DFT results

compound, symmetry, method, result
Ta₂CoIrSn₂, Pm, r2SCAN meta-GGA, formation energy from the elements -0.41 eV/atom
V₂Co₉Ni, P4/mmm, r2SCAN meta-GGA, PDOS(E_F) of vanadium 3d orbitals per eV per atom of V 0.51; PDOS(E_F) of cobalt 3d orbitals per eV per atom of Co 0.96; PDOS(E_F) of nickel 3d orbitals per eV per atom of Ni 0.80